Calculations on Sr-doped tetragonal (P42/nmc) HfO2 with Sr on 3.12% of cation sites and compensating vacancies on 1.56% of O sites (in-plane lattice fixed to the polar phase's (111) plane at +3% biaxial strain, most stable orientation of this phase, one Hf31SrO63 special quasirandom structure) with DFT-LDA (remark: not checked against measurements; the tetragonal cell is distorted, and is tetragonal only on average) yield a shortest lattice parameter of the pseudocubic cell of 5.081 Å, an intermediate pseudocubic lattice constant of 5.099 Å and a longest pseudocubic axis of 5.152 Å.